At the hybrid DFT (HSE06) level, LaY2P3 (P-3m1) shows a calculated electronic band gap of 0.00 eV.
According to hybrid DFT (HSE06), Ag2CrS2F (P-3m1) has a calculated electronic band gap of 1.58 eV.
At the hybrid DFT (HSE06) level, TlSrRhF6 (Imma) shows a calculated electronic band gap of 3.05 eV.
According to hybrid DFT (HSE06), rocksalt CrN (Fm-3m) has a calculated electronic band gap of 1.47 eV.
According to hybrid DFT (HSE06), C16H14N6O (P-1) has a calculated electronic band gap of 4.81 eV.
According to hybrid DFT (HSE06), C10H18 (P2_1/c) has a calculated electronic band gap of 5.89 eV.
At the GW (G0W0@r2SCAN) level, ordered Cd0.2Zn0.8Te0.8Se0.2 (Imm2) shows a calculated electronic band gap of 2.25 eV.
According to DFT (r2SCAN), YScMg6 (P4/mmm) has a calculated electronic band gap of 0.00 eV.
According to r2SCAN+U+rVV10, Rb2CrCl4 (I4/mmm) has a calculated electronic band gap of 0.00 eV.
According to hybrid DFT (HSE06), K2BeSnCl6 (R3) has a calculated electronic band gap of 5.01 eV.
According to hybrid DFT (HSE06), AgRuO3 (R-3c) has a calculated electronic band gap of 1.67 eV.
According to hybrid DFT (HSE06), KLi4Ag3Cl12 (Im-3) has a calculated electronic band gap of 0.00 eV.
According to hybrid DFT (HSE06), C11H14N2O3 (P1) has a calculated electronic band gap of 3.44 eV.
At the hybrid DFT (HSE06) level, Sr5(BO3)3F (Pnma) shows a calculated electronic band gap of 5.97 eV.
According to DFT (r2SCAN), Na3Sc2InSe6 (C2/m) has a calculated electronic band gap of 1.51 eV.
According to DFT (r2SCAN), NaCuF4 (Cmc2_1) has a calculated electronic band gap of 1.59 eV.
According to hybrid DFT (HSE06), LaVN3 (P1) has a calculated electronic band gap of 1.62 eV.
At the hybrid DFT (HSE06) level, Pb2TiVO6 (I4mm) shows a calculated electronic band gap of 3.34 eV.
At the DFT (r2SCAN) level, AuBe12 (I4/mmm) shows a calculated electronic band gap of 0.00 eV.
At the hybrid DFT (HSE06) level, Ba3PoO6 (P2_1/c) shows a calculated electronic band gap of 3.31 eV.
At the hybrid DFT (HSE06) level, Na2Co5Mo4O16Cl4 (P-1) shows a calculated electronic band gap of 3.52 eV.
At the hybrid DFT (HSE06) level, C10H18Cu3N4O16P4 (P-1) shows a calculated electronic band gap of 3.73 eV.
At the hybrid DFT (HSE06) level, LaGd(PO4)2 (I-4m2) shows a calculated electronic band gap of 7.29 eV.
At the hybrid DFT (HSE06) level, Sr8Sb4OF2 (I4/mmm) shows a calculated electronic band gap of 1.54 eV.